Simulation summary

compound & symmetry & case & theory & remark & result \\
\hline
Mg1 Pb1 S4 Sn1 Zn1 & P2/m & +2.4% uniaxial strain along [010], other dimensions held & CHGNet 0.3.0 (machine-learned potential) & - & E(ε) − E(0) 2.346 meV per atom; applied uniaxial stress (σ > 0 for tension) 1.329 GPa \\
Bi4Se3O4 & Amm2 & -2.4% biaxial strain in the (010) plane & SevenNet-0 (machine-learned potential) & - & E(ε) − E(0) 7.322 meV per atom; ⟨σ_∥⟩ (tension positive) -2.463 GPa \\
Al1 Cu1 & Pm-3m & +2.4% biaxial strain in the (001) plane & BEEF-vdW & doubtful & E(ε) − E(0) -8.912 meV per atom \\
Bi2 S2 Te1 & C2/m & +1.5% uniaxial strain along [100], other dimensions held & rVV10 & doubtful: it relaxed to a cell whose proportions differ from the given one's by over 8% & E(ε) − E(0) 1.576 meV per atom; applied uniaxial stress (σ > 0 for tension) 1.124 GPa \\
Na2TlInF6 & R3 & +1.5% shear strain between [0001] and [11-20] & SevenNet-0 (machine-learned potential) & - & E(ε) − E(0) 0.139 meV per atom; τ 0.175 GPa \\
CsK3AuCl3 & Pm-3m & -1.5% biaxial strain in the (111) plane & PET-OMat-S (machine-learned potential) & - & E(ε) − E(0) 1.062 meV per atom; ⟨σ_∥⟩ (tension positive) -0.298 GPa \\
wurtzite ZnO & - & -3% biaxial strain in the (10-10) plane & PBEsol+U & - & E(ε) − E(0) 13.91 meV per atom; ⟨σ_∥⟩ (tension positive) -6.472 GPa \\
hcp Ru & P63/mmc & +3% uniaxial strain along [0001] & LDA & doubtful & E(ε) − E(0) 22.52 meV per atom \\